First-principles data

formula	symmetry	case	method	remark	highest-frequency Γ mode without LO–TO splitting [1/cm]
platinum tin sulfide Pt<sub>3</sub>Sn<sub>2</sub>S<sub>2</sub>	R-3m	-	PET-OMat-S (machine-learned potential)	without LO-TO splitting	379
lead lanthanum titanium oxide PbLa<sub>2</sub>TiO<sub>6</sub>	R-3	-	DFT-r2SCAN	without LO-TO splitting	652
Ga<sub>4</sub>InPAs<sub>4</sub>	R3m	+1.5% biaxial strain in the (0001) plane, other dimensions held	DFT-HSE06	without LO-TO splitting	358
copper mercury aluminum selenide CuHg<sub>2</sub>AlSe<sub>4</sub>	I-42m	-	PET-OMat-S (machine-learned potential)	without LO-TO splitting	319
gold aluminum phosphide AuAl<sub>3</sub>P<sub>4</sub>	P3m1	-	DFT-r2SCAN	without LO-TO splitting	447
InGaAlVAs4	Pm	+2.4% uniaxial strain along [100]	SevenNet-0 (machine-learned potential)	without LO-TO splitting	287
niobium cobalt nickel silicide NbCoNiSi<sub>2</sub>	I-4m2	-	DFT-r2SCAN	without LO-TO splitting	551
intermetallic MoPt<sub>5</sub>	Cmmm	-	PET-OMat-S (machine-learned potential)	without LO-TO splitting	185
GaIn<sub>3</sub>As<sub>3</sub>Sb	Pm	+1.5% uniaxial strain along [001]	SOGGA11	without LO-TO splitting	240
La<sub>2</sub>Cs<sub>2</sub>SSe<sub>3</sub>	P3m1	-	DFT-PBEsol	without LO-TO splitting	227
intermetallic TaZn<sub>2</sub>	I4/mmm	-	DFT-PBEsol	without LO-TO splitting	212
SnSTe	C2/m	-1.6% biaxial strain in the (100) plane	rVV10	without LO-TO splitting	265
Sn2P2Te5	P-3m1	-	BEEF-vdW	without LO-TO splitting	232
TiAg2	P4/nmm	-	DFT-r2SCAN	without LO-TO splitting	297
lanthanum nickel phosphide La<sub>2</sub>NiP<sub>2</sub>	I4/mmm	+3% biaxial strain in the (100) plane, other dimensions held	DFT-r2SCAN	without LO-TO splitting	379
lanthanum copper silicide LaCuSi	P6<sub>3</sub>/mmc	-	DFT-r2SCAN	without LO-TO splitting	282
lead oxide PbO	Pnma	at 3 GPa	DFT (LDA)	without LO-TO splitting	507
intermetallic FeCoNi	I4mm	-	MACE-MPA-0 (machine-learned potential)	without LO-TO splitting	223
intermetallic ZrNi<sub>4</sub>Cu	F-43m	-	MACE-MPA-0 (machine-learned potential)	without LO-TO splitting	341
ZnCd<sub>3</sub>Se<sub>3</sub>Te	Cm	-	DFT-r2SCAN	without LO-TO splitting	194
KLiSO<sub>4</sub>	I-4	on the lattice of LiAgSO4	r2SCAN+D3(BJ)	without LO-TO splitting	1175
Zn<sub>3</sub>Cd<sub>4</sub>S<sub>6</sub>Se	R3m	at 4 GPa	DFT-HSE06	without LO-TO splitting	356
SnGe<sub>5</sub>Si<sub>2</sub>	Cmm2	+3% biaxial strain in the (001) plane	DFT-r2SCAN	without LO-TO splitting	370
BaPtInSn2	Imm2	+1.6% biaxial strain in the (001) plane, other dimensions held	PET-OMAD-S (machine-learned potential)	without LO-TO splitting	165